Compound  Symmetry  Theory  Theoretical band gap [eV]
CoFe3O6  R3, rhombohedral  r2SCAN+U  1.92